Simulation summary

At the PBEsol level, Ge4SSe3 (P4/mmm) shows a shear modulus (Hill average) of 50.49 GPa, a Young's modulus (Hill average) of 121.4 GPa, an elastic constant C11 of 132.6 GPa, an elastic constant C12 of 64.73 GPa, an elastic constant C13 of 6.57 GPa and an elastic constant C33 of 191.0 GPa.